DFT results

At the HSE06 on r2SCAN geometries level, a Ga atom (bonded to 5 O; 3.68 Å from the defect) at an O vacancy holding one H (charge +1; as H on metal; the missing O was bonded to 1 In and 2 Ga; nearest metals Ga at 1.9 Å, In at 2.3 Å, Ga at 2.5 Å, Ga at 2.8 Å and Ga at 3.5 Å) in In-Ga-O in the amorphous phase (In:Ga at. ratio 1:2) (remark: such values missed their lab check; a learned potential made the glass; the sign means little, as η is near 1) shows a quadrupole coupling C_Q of ⁷¹Ga of -23.5 MHz.
At the HSE06 level, gallium on the silicon site near the interface of Si3N4 on polar-face Al0.25Ga0.75N (interface 1, a-Si3N4 on the metal face of Al0.25Ga0.75N(0001), 1.7 Å into the Si3N4, site coordinated by 4 N) (remark: one site in one model; this method missed its lab check) shows an isotropic N-14 hyperfine coupling of the atom with the most spin (charge state 0) of 24.4 MHz.
At the rev-vdW-DF2 level, SiH3Cl adsorbed on Ni/Si-terminated NiSi(111) precovered with 1.3 iPr-amd per nm² (1.54 nm² cell, iPr-amd: N,N'-diisopropylacetamidinate) (remark: an adsorbed state may be short-lived) shows a net Bader charge on the adsorbate of -0.08 e, a work function change on adsorption of 0.33 eV and a highest harmonic wavenumber of the adsorbate of 2199 cm-1.
According to r2SCAN on HSE06 geometries, interstitial W in zinc-blende SiGe (F-43m) (an ordered alloy, charge +1, spin 1/2, about C3v symmetry, nucleus: Ge with 4 Si at 2.40 to 2.52 Å and 1 W at 2.79 Å, 2.79 Å from the atom with the most spin, mean of 3 alike) (remark: sensitive to the k-mesh; the isotropic part lacks core polarization) has an isotropic ⁷³Ge hyperfine coupling a of -3.91 MHz and an axial ⁷³Ge hyperfine coupling b (A∥ = a + 2b) of -3.87 MHz.
According to rev-vdW-DF2, Zr(C2H4)F3* splitting into ZrF3* and C2H4* on the (110) facet of D0₂₃-ZrAl3, Al-terminated (remark: the saddle has no imaginary mode on a rigid slab) has a Zr-C distance in the transition state (breaking bond) of 3.86 Å, a net Bader charge on the adsorbate in the transition state of -2.02 e and a zero-point correction to the forward barrier of -0.02 eV.
At the r2SCAN level, an O atom (bonded to 1 Ga and 3 Zn; 3.64 Å from the defect) at an O vacancy (charge 0; the missing O was bonded to 1 Ga and 3 Zn; nearest metals Ga at 1.6 Å, Zn at 1.6 Å, Zn at 2.1 Å, Zn at 2.4 Å and Ga at 3.4 Å) in In-Ga-Zn oxide (amorphous, 1:3:6 metal atomic ratio) (remark: such values missed their lab check; a learned potential made the glass) shows a quadrupole coupling C_Q of ¹⁷O of 2.37 MHz and a field-gradient asymmetry η of 0.79.
At the r2SCAN+rVV10 level, the etch step *TiF2 + *F → TiF3(g) (the Ti is an adatom, and takes F from the terrace) on Ti(0001) with 7.6 F per nm² on its terrace (1.19 nm² cell) (remark: not checked against measurements; a higher saddle may lie on the way; r2SCAN+rVV10's magnetism here may be an artefact; the open-shell product is less sure) shows an overall barrier (largest rise from any state to a later one, desorption included) of 4.48 eV.
According to rev-vdW-DF2, the reaction of adsorbed HfI4 with adsorbed SiH3 to adsorbed HfI3 and adsorbed SiH3I on Si-terminated HfSi(210) (axes b < c < a) has a Hf-I distance in the transition state (breaking bond) of 4.01 Å, a I-Si distance in the transition state (forming bond) of 3.02 Å, a magnitude of the transition state's imaginary frequency (rigid slab) of 35 cm-1, a net Bader charge on the adsorbate in the transition state of -0.93 e and a zero-point correction to the forward barrier of 0.02 eV.
At the RPBE level, Re diffusion in bulk hcp Ru (remark: the same calculation in r2SCAN missed its lab check) shows an activation energy including any defect formation of 4.95 eV.
According to r2SCAN ΔSCF, a Re-for-Al substitution (Re_Al) in 2H-AlN (charge +4, atom: Al with 4 N at 1.85 to 2.07 Å, 3.2 Å from the defect) (remark: such values missed their lab check, which had only other elements) has a core-level Al 2p binding-energy shift (relative to the perfect crystal) of 2.17 eV, an initial-state part of the Al 2p shift (relative to the perfect crystal) of 2.21 eV and a final-state (screening) part of the Al 2p shift (relative to the perfect crystal) of -0.04 eV.
According to DD-PBE0 on HSE06 geometries, the complex formed by a Sn-for-Ga substitution and a vacancy on the Ga sublattice (Sn_Ga–V_Ga) in beta-Ga2O3 (C2/m, no. 12) (charge 0, spin 1, on the Ga site with 4 O at a mean 1.84 Å and the Ga site with 4 O at a mean 1.84 Å, about C2h symmetry, nucleus: Ga with 4 O at 1.82 to 1.86 Å, 4.28 Å from the atom with the most spin, mean of 2 alike) has a quadrupole coupling eQVzz/h of ⁶⁹Ga of 15.5 MHz and a net spin on the atom (in its Voronoi cell) of 0.000 electrons.
At the r2SCAN ΔSCF on HSE06 geometries level, an O atom (bonded to 2 Zr at 1.90 to 2.00 Å with an angle of 120°; 2.4 Å from the defect's centre; 0.2 Å into the amorphous SiO2 from the interface) at interstitial H (charge -1; 2.5 Å into the amorphous SiO2 from the interface) in a stack of amorphous ZrO2 film on amorphous SiO2 (remark: atoms' shifts narrowly missed their lab check; one small model of the interface; includes this model's interface dipole) shows a core-level O 1s binding-energy shift (relative to the mean line inside the amorphous ZrO2 without the defect) of -1.00 eV.
According to HSE06, Fe on Ga's site next to Sn on Ga's site in wurtzite GaN (P63mc) (charge 0, spin 2, about Cs symmetry, nucleus: Ga with 4 N at 1.92 to 1.96 Å, 3.26 Å from the atom with the most spin, mean of 2 alike) has a quadrupole coupling eQVzz/h of ⁶⁹Ga of 6.32 MHz, a field-gradient asymmetry η of 0.54, a net spin on the atom (in its Voronoi cell) of 0.004 electrons, a net s spin on the atom (in its PAW sphere) of 0.001 electrons, a net p spin on the atom (in its PAW sphere) of 0.002 electrons and a net d spin on the atom (in its PAW sphere) of 0.001 electrons.
According to ωB97M-V/SMD//B3LYP-D4, the first transition state for breaking the Si-N bond of the cluster SiF3-NHSiH3 (modelling silicon nitride) by acid hydrolysis with H3O⁺ in water (2 further explicit waters, etchant at 1 mol/L, associative path; at this point: Si-O forms) has a Si-N Wiberg bond order (bond to the leaving group) of 0.80, an intrinsic atomic orbital charge on the central Si of 2.08 e, an intrinsic atomic orbital charge on the leaving N of -1.20 e and a Si-O Wiberg bond order (forming bond) of 0.05.
According to transition-state theory with Eckart tunneling on PW6B95-D3(BJ)//ωB97X-D3(BJ), TaH(CH3)2Cl2 + H2 → TaH2(CH3)Cl2 + CH4 (gas-phase protonolysis) (remark: the same calculation in ωB97M-V missed its lab check on rates) has a log10 of the rate constant in cm³ molecule⁻¹ s⁻¹ (100 °C, high-pressure limit) of -25.4, a log10 of the rate constant in cm³ molecule⁻¹ s⁻¹ (200 °C, high-pressure limit) of -22.7, a log10 of the rate constant in cm³ molecule⁻¹ s⁻¹ (300 °C, high-pressure limit) of -20.9 and a log10 of the rate constant in cm³ molecule⁻¹ s⁻¹ (400 °C, high-pressure limit) of -19.6.
At the r2SCAN level, Ca on Hf's site next to a vacancy of O in monoclinic HfO2 (P21/c) (on the O site with 3 Hf neighbours at a mean 2.08 Å, net spin 0 μB at charge 0 and 1 μB at charge -1, in a metastable form at charge -1) (remark: such energies were too low in their lab check) shows a vertical photoionization energy (electron release from charge -1) of 2.31 eV.
At the r2SCAN with half a core hole level, an O atom (neighbours Ga at 1.94 Å (which has 4 O), In at 2.22 Å (5 O), In at 2.22 Å (5 O), In at 2.30 Å (6 O); 1.67 Å from the defect) at an O vacancy (charge +2; the missing O was bonded to 2 In, 1 Ga and 1 Zn; nearest metals In at 2.0 Å, Ga at 2.1 Å, In at 2.6 Å, Zn at 2.8 Å and Zn at 3.2 Å) in In-Ga-Zn oxide (amorphous, 3:1:2 metal atomic ratio) (remark: such values missed their lab check; a learned potential made the glass; includes a lasting rearrangement of the glass) shows a shift of the onset of the O K-edge absorption (relative to the same atom without the defect) of 0.29 eV and a shift of the centroid of the O K-edge absorption (relative to the same atom without the defect) of -0.46 eV.
According to PBEsol on HSE06 geometries, the complex formed by a Sc-for-Zr substitution and a Sc-for-Zr substitution (Sc_Zr–Sc_Zr) in monoclinic O2Zr (charge -1, spin 1/2, about C1 symmetry, nucleus: O with 2 Zr at 2.04 to 2.13 Å and 1 Sc at 2.06 Å, 2.84 Å from the atom with the most spin) (remark: this charge is never the stable one) has an isotropic ¹⁷O hyperfine coupling a of -4.78 MHz, an axial ¹⁷O hyperfine coupling b (A∥ = a + 2b) of -10.8 MHz, a quadrupole coupling eQVzz/h of ¹⁷O of -1.32 MHz and a net spin on the atom (in its Voronoi cell) of 0.070 electrons.
At the HSE06-D3(BJ)//r2SCAN+rVV10 with a ωB97M-V cluster correction level, the etch step (*C)3Si• + HCl(g) → (*C)3SiCl + H(g) (the dangling bond taking Cl from HCl) on H-terminated 4H-SiC(0001) (one H per surface Si atom) (cell area 0.98 nm²) (remark: not checked against measurements; on the hexagonally stacked one of this polytype's two terraces) shows an adsorption energy before reaction (negative if bound) of -0.13 eV, a reaction energy (from the separated reactants to the separated products) of -0.53 eV, a reaction energy (from the separated reactants to the adsorbed products, before desorption) of -0.52 eV and a desorption energy of the gaseous product of -0.01 eV.
According to HSE06, a Co-for-Hf substitution (Co_Hf) in HfO4Zr (Pc, no. 7) (polar orthorhombic phase, Hf and Zr in alternate (001) planes, charge -2, spin 3/2, about C1 symmetry, nucleus: O with 2 Zr at 2.08 to 2.20 Å, 1 Hf at 2.16 Å and 1 Co at 2.28 Å, 2.28 Å from the atom with the most spin) has an isotropic ¹⁷O hyperfine coupling a of -7.98 MHz, an axial ¹⁷O hyperfine coupling b (A∥ = a + 2b) of -2.14 MHz, a quadrupole coupling eQVzz/h of ¹⁷O of -1.58 MHz, a field-gradient asymmetry η of 0.44, a net spin on the atom (in its Voronoi cell) of 0.026 electrons and a net s spin on the atom (in its PAW sphere) of 0.003 electrons.
At the r2SCAN level, an O atom (bonded to 4 Zn; 2.98 Å from the defect) at two interstitial H from a split H2 (charge 0; as one H on metal and a hydroxyl; the metals nearest to either H are Zn at 1.6 Å, Zn at 1.7 Å, Zn at 2.5 Å, Zn at 2.5 Å and In at 2.7 Å) in In-Zn-O in the amorphous phase (In:Zn at. ratio 1:3) (remark: such values missed their lab check; a learned potential made the glass; includes a lasting rearrangement of the glass) shows a quadrupole coupling C_Q of ¹⁷O of -2.11 MHz and a field-gradient asymmetry η of 0.78.
At the LAK on r2SCAN geometries level, an In atom (bonded to 5 O at 2.05 to 2.16 Å) in In-Ga-O in the amorphous phase (In:Ga at. ratio 1:1) (quenched, defect-free, sample ID 8) (remark: such values missed their lab check, which had only other elements; a learned potential made the glass) shows a quadrupole coupling C_Q of ¹¹⁵In of 264 MHz.
According to r2SCAN+rVV10, the band of the rock of CH3 bonded to two Zn (the higher in wavenumber of 2 such; one mode per cell) at the reacting site after the step AlMe2* → AlMe* + Me* (earlier: AlMe3 monomer dissociates at its bond to Me) on adsorbate-free amorphous InGaZnO4 (1.2 nm² surface cell) (remark: not checked against measurements; one small patch, and a learned potential made the glass; the product may have lower forms) has an infrared intensity (per cell, field normal to the surface) of 0.9 km/mol.
According to transition-state theory on r2SCAN+rVV10, the etch step *InCl2 + Cl2(g) → *InCl2-Cl + Cl (on 1 As and 1 In), where Cl is shared with In (Cl2 splitting its Cl-Cl bond; once the site has reacted with 2 Cl2) on bare In0.5Ga0.5As(110) (1.46 nm² cell) (remark: not checked against measurements; a barrierless path may exist; a lower path may exist; a surface atom is also pulled from its site; the alloy is an ordered stand-in; the saddle may be that of another motion) has a log10 of the rate of crossing the barrier in s⁻¹ (from the gas at 1 Torr, per free site, 600 °C) of 4.6, a log10 of the rate constant of crossing the barrier in s⁻¹ (from an intermediate, 25 °C) of 7.1, a log10 of the rate constant of crossing the barrier in s⁻¹ (from an intermediate, 250 °C) of 9.2 and a log10 of the rate constant of crossing the barrier in s⁻¹ (from an intermediate, 600 °C) of 10.4.